r2SCAN+rVV10 with HSE06 band edges gives v_S in K2NiF4-type Ba2S4Zr (Wyckoff site 4e at 0, 0, 0.16, growth conditions giving the lowest defect formation energy) (remark: further charges may be stable; The perfect crystal gains by a distortion that a defect or a carrier set off in another calculation, so it is probably unstable at 0 K, and these numbers are for the undistorted form) a formation energy with Fermi level at valence band top (charge +2) of -2.75 eV, a formation energy with Fermi level at valence band top (charge +1) of -1.41 eV and a formation energy with Fermi level at valence band top (charge 0) of -0.06 eV.
r2SCAN gives neutral v_Si in olivine Mg2O4Si (Si-rich chemical potentials) a formation energy of 13.72 eV.